Computed values

At the HSE06 level, tetragonal HfPt₂Cu (P4/mmm, no. 123) shows a lowest optical-branch frequency at the BZ center (negative for an imaginary mode) of 101.6 cm⁻¹.
At the PBEsol level, AuAg2Zn (I4/mmm) shows a bulk elastic modulus of 130 GPa.